Calculated properties

With TASK, we obtain for V_O defect in the interface region of a-Al<sub>2</sub>O<sub>3</sub> on a-InGaZn<sub>4</sub>O<sub>7</sub> (at a depth of 5.0 Å in amorphous InGaZn<sub>4</sub>O<sub>7</sub> from interface 1, with 1 Ga and 3 Zn nearest neighbors) (remark: one site in one model; includes a wider rearrangement of the stack; a lower structure may be missing; the same calculation in HSE06 missed its lab check) a U_eff = E(q+1) + E(q−1) − 2E(q) at q = +1 of -1.26 eV. With r²SCAN-D4//ωB97X-D3(BJ), we obtain for gaseous TaCl2I (name: dichloroiodotantalum) (remark: the singlet is spin-contaminated, so the true gap may differ much; a ground state's spin is unsure) an E(singlet) − E(triplet) of 0.07 eV. With B2GP-PLYP-D3(BJ)//ωB97X-D3(BJ), we obtain for the gas-phase dissociative electron attachment e⁻ + 4-FC6H4NH2 → C6H5FN⁻ (SMILES [NH]c1ccc(F)cc1) + H (parent molecule: 4-fluoroaniline) (remark: not checked against measurements) a thermochemical onset at 0 K of 2.18 eV. With PBEsol ΔSCF on r²SCAN+rVV10 geometries, we obtain for a C atom (in C16H36MgN4; bonded to 3 H and C; C-C 1.50 Å; one of 2 alike) of reacted bis(N,N'-diisopropylacetamidinato)magnesium (turned into C16H36MgN4 (with H2 from the slab, on O)) on α-cristobalite SiO<sub>2</sub> (101) with silanol number α<sub>OH</sub> = 4.9 nm⁻² (single silanols) (adsorbed at a surface density of 0.61 × 10¹⁴ per cm²) (remark: not checked against measurements; other products may be lower) a core-level C 1s binding-energy shift (relative to C bonded to 3 H and C in gaseous Mg(iPr-amd)2, 1.51 Å from its heavy neighbour) of 1.04 eV. Calculations on S at the coincidence interface of Ru(0001) with Al-terminated α-Al2O3(0001) (area per solute 0.76 nm², supercell with 3:1 surface cells, rotation angle 30°, in-plane strains in Al<sub>2</sub>O<sub>3</sub> of -1.6% and -1.6%) with r2SCAN (remark: not checked against measurements; an idealized interface, with no sites tried inside the Al2O3; the cell's two interfaces act on each other across the thin layer; a lower structure may exist) yield a free-surface segregation energy in ruthenium, solute on the Ru fracture surface, referenced to a bulk substitutional site (negative if bound) of -4.78 eV. Calculations on Hg on Zr's site in monoclinic ZrO2 [P21/c] (net spin 0 μB at charge 0 and 1 μB at charge -1, in a metastable form at charge -1) with DD-r²SCAN (remark: one charge is never the lowest (negative U); such values missed their lab check) yield a Franck–Condon shift d<sub>FC</sub> in charge state 0, from the geometry of charge state -1 of 1.78 eV and a Franck–Condon shift d<sub>FC</sub> in charge state -1, from the geometry of charge state 0 of 1.31 eV. With r2SCAN, we obtain for an O atom (bonded to 2 In and 2 Zn; 2.92 Å from the defect) at an O vacancy (charge +2; the missing O was bonded to 2 Ga and 1 Zn; nearest metals Zn at 2.2 Å, Ga at 2.3 Å, Ga at 2.6 Å, Zn at 3.3 Å and Zn at 3.5 Å) in amorphous In-Ga-Zn oxide (In:Ga:Zn = 1:2:1) (remark: not checked against measurements; a learned potential made the glass; without the cell's charged background, about 0.2 eV higher per unit of positive charge; with the core hole its sign may differ) an initial-state contribution to the O 1s binding energy shift from the average over O atoms in the defect-free film of 0.51 eV and an O 1s binding energy shift in the initial-state approximation, relative to the same atom without the defect of 0.62 eV. With r2SCAN, we obtain for a boron-for-magnesium substitution (B<sub>Mg</sub>) in rock-salt magnesia (charge state -1) a Bader effective charge of an individual Mg atom at a distance of 4.3 Å from the defect center of 1.66 e and a Bader effective charge of an individual Mg atom at a distance of 4.9 Å from the defect center of 1.66 e.